Q: What does hybrid DFT (HSE06) give for rhombohedral MnZrF6 (R-3) (at the lattice parameters of MnVF6)?
A: The calculated band gap is 5.27 eV.

Q: What does HSE03 give for tetragonal GeSi7 (I-42m) (+2% isotropic strain within the (001) plane)?
A: The calculated band gap is 0.66 eV.

Q: What does DFT (r2SCAN) give for W4TiN5 (P-6m2)?
A: The calculated band gap is 0.00 eV.

Q: What does HISS+SOC give for Cd3Ga2 (P-3m1) (on the lattice of Ag3Ga2)?
A: The calculated band gap is 0.00 eV.